Calculated properties

NbV4Fe5 (P4/mmm), (110) surface plane, slab thickness = 4.0 Å | MS1 (remark: doubtful) | calculated bandgap: 0.00 eV
Pb2SnSTe2 (P3m1), (11-20) surface plane, slab thickness = 8.8 Å | HSE06 | calculated direct band gap: 1.689 eV
TiVAl2 (I4/mmm), neutral point defect Ti_V, 36-atom supercell | PBEsol | average DOS within approximately ±0.4 eV of the Fermi level: 0.734 states/eV per atom
CaPt2In7 (Fmmm), Pb substituting for In (12-fold site), 1 in 21 | vdW-DF2 | average DOS within approximately ±0.4 eV of the Fermi level: 0.372 states/eV per atom
TiNi2 (Fmmm) | EAM (force field) (remark: doubtful: it relaxed to a cell whose proportions differ from the given one's by over 8%) | atomic volume: 13.1 Å³/atom
YNi6Ge6 (P6/mmm), (10-11) surface, 11.5 Å film | PBEsol | average DOS within approximately ±0.2 eV of the Fermi level: 0.669 states/eV per atom
Cu2In3 (P-3m1), point defect Zn_In (11-fold site), on 1 of 18 sublattice sites | r²SCAN+D3(BJ) | energy of substitution: -0.10 eV
TiNb3C2N2 (R3m) | HSE06 | average DOS within approximately ±0.4 eV of the Fermi level: 0.242 states/eV per atom